{"compound": "Si", "space_group": "Fd-3m", "system": "ordered alloy with C on 1 of 16 Si sites, neutral Si15C cell of symmetry F-43m, in tension along [111], other stresses relaxed", "method": "RPBE", "remark": "the structure may change to another form before the highest stress", "true tensile stress σ at ε = 10.6% [GPa]": 12.7, "true tensile stress σ at ε = 11.2% [GPa]": 12.9, "true tensile stress σ at ε = 12.5% [GPa]": 13.2, "true tensile stress σ at ε = 15% [GPa]": 13.9, "true tensile stress σ at ε = 17.5% [GPa]": 14.2, "true tensile stress σ at ε = 20% [GPa]": 14.5}
{"compound": "gaseous PCl2(NEtMe)", "system": "name: dichloro(ethylmethylamino)phosphine", "method": "ωB97M-V//ωB97X-D3(BJ)", "remark": "not checked against measurements", "IE_v [eV]": 9.24, "electron affinity E(optimized neutral) − E(optimized anion) [eV]": 0.76, "anion VDE [eV]": 3.07}
{"compound": "rutile GeO2", "space_group": "P42/mnm", "system": "N on O's site, charge +2, spin 1/2, about C1 symmetry, nucleus: O with 3 Ge at 1.84 to 1.90 Å, 2.47 Å from the atom with the most spin", "method": "DD-PBE0 on HSE06 geometries", "remark": "this charge is never the stable one", "¹⁷O hyperfine coupling (A_xx + A_yy + A_zz)/3 [MHz]": 0.43, "axial component of the ¹⁷O hyperfine tensor, (A∥ − A_iso)/2 [MHz]": -2.71, "¹⁷O C_Q [MHz]": 7.73, "N↑ − N↓ in the atom's Voronoi cell [electrons]": 0.014}
{"compound": "amorphous InGaZnO_x (In/Ga/Zn molar ratio 4/1/1)", "system": "In atom (bonded to 6 O; to 5 O without the defect; 3.92 Å from the defect) at an O vacancy (charge +2; the missing O was bonded to 2 In and 1 Ga; nearest metals In at 2.1 Å, In at 2.2 Å, Ga at 2.2 Å, In at 3.2 Å and In at 3.9 Å)", "method": "r2SCAN", "remark": "not checked against measurements; a learned potential made the glass; without the cell's charged background, about 0.2 eV higher per unit of positive charge; with the core hole its sign may differ", "initial-state In 1s core-level binding energy shift relative to the In average in the defect-free film [eV]": 0.45, "defect-induced initial-state shift in the In 1s binding energy of the same atom [eV]": 0.33}
{"compound": "Au", "space_group": "Fm-3m", "system": "Te replacing Au at the peak of the γ-surface path for a 1/6[11-2] displacement on (111)", "method": "r2SCAN", "Q_Bader(Te), site nearest the fault plane [e]": 0.36, "d_NN(Te), site closest to fault plane [Å]": 2.878, "Q_Bader(Te), far from the fault [e]": 0.38, "shortest bond length of Te in the bulk-like region away from the fault [Å]": 2.973, "ΔV_rel at a site remote from the fault plane [Å^3]": 9.5}
{"compound": "Sc adatom defect in free-standing monolayer WS2 (2H phase)", "method": "r2SCAN+rVV10", "stable charge state at midgap Fermi level [e]": 1}
{"compound": "a-InGaZnO4 at a low density of 5.24 g/cm³", "system": "O atom (of a hydroxyl; neighbours Ga at 2.02 Å (which has 5 O), In at 2.06 Å (5 O); H at 0.981 Å; 0.98 Å from the defect) at interstitial H (charge +1; as a hydroxyl; nearest metals Ga at 2.5 Å, Ga at 2.6 Å, Zn at 2.6 Å, In at 2.7 Å and Ga at 2.9 Å)", "method": "LAK ΔSCF on r2SCAN geometries", "remark": "a learned potential made the glass; without the cell's charged background, about 0.2 eV higher per unit of positive charge", "ΔE_B(O 1s) with respect to the pristine-film O average [eV]": 1.05}
{"compound": "polar orthorhombic (Pca21) HfO2 with Ca on 6.25% of the cation sites and compensating vacancies on 3.12% of the O sites", "system": "film orientation (111), +2% biaxial strain, Hf30Ca2O62 simulation cell, one quasi-random structure", "method": "LDA", "remark": "not checked against measurements", "a-axis lattice constant [Å]": 5.219, "cell parameter b [Å]": 5.023, "lattice constant c [Å]": 5.070}